dissociation of adsorbed CH3CH2OH into adsorbed CH3CHOH and H on Mo(110) with 2.3 preadsorbed Cp ligands per nm², 1.75 nm² cell; optB88-vdW//rev-vdW-DF2 (remark: the same calculation in rev-vdW-DF2 missed its lab check on clean surfaces' barriers; the clean surface's cell may differ in width); energy of the transition state less that on the clean surface, both relative to the gas: 0.29 eV
monoclinic (P21/c) Hf0.5Zr0.5O2 with Ba on 3.12% of the cation sites and compensating vacancies on 1.56% of the O sites, clamped to the polar phase's (111) plane at +1% biaxial strain, in its own lowest orientation, one quasi-random Zr16Hf15BaO63 cell; GGA-PBEsol (remark: not checked against measurements); energy relative to the polar Pca21 film: 20.4 meV per formula unit
MoN [#62], He bound to the N vacancy, He next to 4 Mo and 3 N; RPBE on rescaled r2SCAN geometries (remark: not checked against measurements); binding energy of interstitial He to the vacancy (positive if they attract, without zero-point energy): 0.98 eV; binding energy of interstitial He to the vacancy (positive if they attract, with zero-point energy from r2SCAN): 1.03 eV
SiH3(NMe2) adsorbed on hydroxylated tetragonal SrTiO3(001), SrO-ended, with 3.3 OH that bridge two Sr and 3.3 lattice OH per nm², coverage 0.83 per nm², intact; r2SCAN+rVV10 (remark: the real surface's reconstruction is left out; the surface is metastable, as it has a lower form; a bond of the surface opens); deformation energy of the surface: 1.17 eV; deformation energy of the adsorbate: 3.23 eV; interaction energy of the deformed adsorbate and surface: -6.05 eV; nonlocal dispersion term of the adsorption energy: -0.48 eV